[PET-OMAD-S (machine-learned potential)] orthorhombic Ga3AlAs2Bi2 [Cmm2, orthorhombic]: Hill-averaged shear modulus GH = 24.69 GPa, Young's modulus (Voigt–Reuss–Hill average) = 63.60 GPa, Poisson's ratio (Hill) = 0.288, isotropic aggregate VP = 3.662 km s⁻¹, aggregate shear-wave velocity VS = 1.998 km s⁻¹, elastic-constant Debye temperature TD = 221.2 K
[SG4] CsCuC2 [P4/mmm]: Hill-averaged shear modulus GH = 12.86 GPa, Young's modulus (Voigt–Reuss–Hill average) = 33.55 GPa, C11 = 24.13 GPa, C12 = 13.47 GPa, C13 = 0.31 GPa
[SevenNet-l3i5 (machine-learned potential)] InGaSe2 [Cc]: Hill-averaged shear modulus GH = 9.85 GPa, Young's modulus (Voigt–Reuss–Hill average) = 25.13 GPa, highest Γ-point phonon frequency of the simulation cell = 243.3 cm^-1, Poisson's ratio (Hill) = 0.275, isotropic aggregate VP = 2.518 km s⁻¹, aggregate shear-wave velocity VS = 1.403 km s⁻¹
[PET-OMAD-S (machine-learned potential)] half-Heusler TaCoSn [F-43m, cubic]: Hill-averaged shear modulus GH = 79.38 GPa, Young's modulus (Voigt–Reuss–Hill average) = 205.6 GPa, C11 = 308.9 GPa, C12 = 96.66 GPa, C44 = 65.27 GPa, Poisson's ratio (Hill) = 0.295
[PBEsol] cubic potassium hexafluoroantimonate [Fm-3m, cubic]: Hill-averaged shear modulus GH = 5.47 GPa, Young's modulus (Voigt–Reuss–Hill average) = 14.74 GPa, C11 = 42.14 GPa, C12 = 2.97 GPa, C44 = 1.42 GPa
[PET-MAD-S 1.6 (machine-learned potential)] trigonal VTa4NbC6 [P3m1, trigonal]: Hill-averaged shear modulus GH = 147.1 GPa, Young's modulus (Voigt–Reuss–Hill average) = 367.3 GPa, C11 = 427.6 GPa, C12 = 128.1 GPa, C13 = 172.3 GPa, C33 = 388.5 GPa
[PET-OMat-S (machine-learned potential)] cubic TiPdAuIn [F-43m, cubic]: Hill-averaged shear modulus GH = 23.39 GPa, Young's modulus (Voigt–Reuss–Hill average) = 66.17 GPa, C11 = 134.7 GPa, C12 = 126.1 GPa, C44 = 58.94 GPa, Poisson's ratio (Hill) = 0.414
[PET-OMAD-S (machine-learned potential)] Rb2NaRhF6 [Fm-3m]: Hill-averaged shear modulus GH = 22.85 GPa, Young's modulus (Voigt–Reuss–Hill average) = 58.12 GPa, C11 = 84.03 GPa, C12 = 21.60 GPa, C44 = 18.51 GPa, Poisson's ratio (Hill) = 0.272
[PBEsol] MgZnPbSnSe4 [P2/m]: Hill-averaged shear modulus GH = 26.94 GPa, Young's modulus (Voigt–Reuss–Hill average) = 70.65 GPa, Poisson's ratio (Hill) = 0.311, isotropic aggregate VP = 3.882 km s⁻¹, aggregate shear-wave velocity VS = 2.033 km s⁻¹, elastic-constant Debye temperature TD = 237.1 K
[MACE-MPA-0 (machine-learned potential)] tetragonal ZrAgAl [I4mm, tetragonal]: Hill-averaged shear modulus GH = 45.94 GPa, Young's modulus (Voigt–Reuss–Hill average) = 120.2 GPa, C11 = 148.9 GPa, C12 = 77.48 GPa, C13 = 88.00 GPa, C33 = 137.8 GPa
[PBEsol] ilmenite-type MgGeO3 [R-3]: Hill-averaged shear modulus GH = 99.78 GPa, Young's modulus (Voigt–Reuss–Hill average) = 252.2 GPa, C11 = 357.1 GPa, C12 = 138.1 GPa, C13 = 84.39 GPa, C33 = 291.7 GPa
[PBEsol] tetragonal KNaMg2As2 [P4mm, tetragonal]: Hill-averaged shear modulus GH = 16.44 GPa, Young's modulus (Voigt–Reuss–Hill average) = 41.88 GPa, C11 = 73.23 GPa, C12 = 7.84 GPa, C13 = 19.01 GPa
[PBEsol] rhombohedral magnesium hexafluorosilicate [R-3, rhombohedral]: Hill-averaged shear modulus GH = 38.61 GPa, Young's modulus (Voigt–Reuss–Hill average) = 77.98 GPa, C11 = 69.31 GPa, C12 = -24.04 GPa, C13 = 20.34 GPa
[Stillinger-Weber (force field)] orthorhombic Hg3ZnS2Se2 [Cmm2, orthorhombic]: Hill-averaged shear modulus GH = 23.70 GPa, Young's modulus (Voigt–Reuss–Hill average) = 63.31 GPa, Poisson's ratio (Hill) = 0.336, isotropic aggregate VP = 3.617 km s⁻¹, aggregate shear-wave velocity VS = 1.800 km s⁻¹, elastic-constant Debye temperature TD = 205.0 K
[PET-MAD-S 1.6 (machine-learned potential)] Zn4Se3Te [Cm]: Hill-averaged shear modulus GH = 27.24 GPa, Young's modulus (Voigt–Reuss–Hill average) = 70.33 GPa, Poisson's ratio (Hill) = 0.291, isotropic aggregate VP = 4.147 km s⁻¹, aggregate shear-wave velocity VS = 2.252 km s⁻¹, elastic-constant Debye temperature TD = 258.6 K
[Stillinger-Weber (force field)] trigonal Zn2Hg2Se3Te [P3m1, trigonal]: Hill-averaged shear modulus GH = 21.68 GPa, Young's modulus (Voigt–Reuss–Hill average) = 57.84 GPa, C11 = 93.77 GPa, C12 = 46.19 GPa, C13 = 38.93 GPa, C33 = 87.90 GPa
[HSE06] LiSi2Sb3 [Imm2]: Hill-averaged shear modulus GH = 20.99 GPa, Young's modulus (Voigt–Reuss–Hill average) = 54.01 GPa, Poisson's ratio (Hill) = 0.286, isotropic aggregate VP = 4.041 km s⁻¹, aggregate shear-wave velocity VS = 2.211 km s⁻¹, elastic-constant Debye temperature TD = 242.9 K
[PET-OMAD-S (machine-learned potential)] rhombohedral Be3CdZn3Se7 [R3m, rhombohedral]: Hill-averaged shear modulus GH = 28.07 GPa, Young's modulus (Voigt–Reuss–Hill average) = 73.61 GPa, C11 = 105.5 GPa, C12 = 42.03 GPa, C13 = 39.17 GPa, C33 = 135.4 GPa
[PET-OMAD-S (machine-learned potential)] Ni3RhSi8 [Pm-3m]: Hill-averaged shear modulus GH = 55.77 GPa, Young's modulus (Voigt–Reuss–Hill average) = 149.5 GPa, highest Γ-point phonon frequency of the simulation cell = 440.5 cm^-1, ΔH_mix relative to NiSi2 (Fm-3m) and RhSi2 (Fm-3m) = -21.55 meV per atom, Poisson's ratio (Hill) = 0.340, isotropic aggregate VP = 6.674 km s⁻¹
[MACE-MPA-0 (machine-learned potential)] monoclinic SnPbGe7Si [Cm, monoclinic]: Hill-averaged shear modulus GH = 26.56 GPa, Young's modulus (Voigt–Reuss–Hill average) = 68.93 GPa, highest Γ-point phonon frequency of the simulation cell = 315.2 cm^-1, ΔH_mix relative to Sn2Ge7Si (Cm) and Pb2Ge7Si (Cm) = 0.591 meV per atom, Poisson's ratio (Hill) = 0.298, isotropic aggregate VP = 4.058 km s⁻¹
[SevenNet-l3i5 (machine-learned potential)] orthorhombic Zr4Ag4AlGa3 [Imm2, orthorhombic]: Hill-averaged shear modulus GH = 36.19 GPa, Young's modulus (Voigt–Reuss–Hill average) = 97.64 GPa, highest Γ-point phonon frequency of the simulation cell = 280.8 cm^-1, Poisson's ratio (Hill) = 0.349, isotropic aggregate VP = 4.518 km s⁻¹, aggregate shear-wave velocity VS = 2.175 km s⁻¹
[PET-MAD-S 1.6 (machine-learned potential)] monoclinic InSnI2Br [Cm, monoclinic]: Hill-averaged shear modulus GH = 5.05 GPa, Young's modulus (Voigt–Reuss–Hill average) = 12.82 GPa, highest Γ-point phonon frequency of the simulation cell = 154.5 cm^-1, ΔH_mix relative to InSnI3 (C2/m) and InSnBr3 (C2/m) = 5.751 meV per atom, Poisson's ratio (Hill) = 0.268, isotropic aggregate VP = 1.864 km s⁻¹
[SevenNet-0 (machine-learned potential)] YGaO2Te [P4mm]: Hill-averaged shear modulus GH = 22.25 GPa, Young's modulus (Voigt–Reuss–Hill average) = 60.20 GPa, C11 = 101.6 GPa, C12 = 71.74 GPa, C13 = 37.46 GPa, C33 = 119.0 GPa
[PET-MAD-S 1.6 (machine-learned potential)] La2Y2PSbBi2 [P2/m]: Hill-averaged shear modulus GH = 31.77 GPa, Young's modulus (Voigt–Reuss–Hill average) = 79.29 GPa, highest Γ-point phonon frequency of the simulation cell = 214.9 cm^-1, ΔH_mix relative to La4PSbBi2 (P2/m) and Y4PSbBi2 (P2/m) = 16.20 meV per atom, Poisson's ratio (Hill) = 0.248, isotropic aggregate VP = 3.745 km s⁻¹
[PET-MAD-S 1.6+D3(BJ) (machine-learned potential)] tetragonal InBN2 [I-42d, tetragonal]: Hill-averaged shear modulus GH = 130.6 GPa, Young's modulus (Voigt–Reuss–Hill average) = 333.8 GPa, C11 = 464.7 GPa, C12 = 176.9 GPa, C13 = 201.6 GPa, C33 = 259.5 GPa
[PET-OMAD-S (machine-learned potential)] tetragonal Mg2SeTe [I-42d, tetragonal]: Hill-averaged shear modulus GH = 10.40 GPa, Young's modulus (Voigt–Reuss–Hill average) = 28.59 GPa, C11 = 46.00 GPa, C12 = 33.95 GPa, C13 = 34.15 GPa, C33 = 44.83 GPa
[PBEsol] hexagonal KAlSi [P-6m2, hexagonal]: Hill-averaged shear modulus GH = 23.27 GPa, Young's modulus (Voigt–Reuss–Hill average) = 56.95 GPa, C11 = 112.8 GPa, C12 = 35.83 GPa, C13 = 4.05 GPa
[PBEsol] LiTiRhSi [F-43m]: Hill-averaged shear modulus GH = 91.75 GPa, Young's modulus (Voigt–Reuss–Hill average) = 232.6 GPa, C11 = 238.0 GPa, C12 = 131.0 GPa, C44 = 131.7 GPa
[SevenNet-l3i5 (machine-learned potential)] GaSbO4 [C2/m]: Hill-averaged shear modulus GH = 52.09 GPa, Young's modulus (Voigt–Reuss–Hill average) = 139.9 GPa, Poisson's ratio (Hill) = 0.343, isotropic aggregate VP = 6.300 km s⁻¹, aggregate shear-wave velocity VS = 3.082 km s⁻¹, elastic-constant Debye temperature TD = 439.6 K
[PET-MAD-S 1.6 (machine-learned potential)] Zr2Ti3MoC6 [P4/mmm]: Hill-averaged shear modulus GH = 163.6 GPa, Young's modulus (Voigt–Reuss–Hill average) = 398.4 GPa, C11 = 448.4 GPa, C12 = 166.0 GPa, C13 = 93.91 GPa, C33 = 510.2 GPa
[PET-OMat-S (machine-learned potential)] tetragonal V3ZnCu [I4mm, tetragonal]: Hill-averaged shear modulus GH = 54.42 GPa, Young's modulus (Voigt–Reuss–Hill average) = 145.3 GPa, C11 = 220.8 GPa, C12 = 122.1 GPa, C13 = 109.5 GPa, C33 = 202.1 GPa
[SevenNet-0 (machine-learned potential)] MnVCo6In4 [C2/m]: Hill-averaged shear modulus GH = 14.63 GPa, Young's modulus (Voigt–Reuss–Hill average) = 42.27 GPa, Poisson's ratio (Hill) = 0.445, isotropic aggregate VP = 4.062 km s⁻¹, aggregate shear-wave velocity VS = 1.278 km s⁻¹, elastic-constant Debye temperature TD = 178.9 K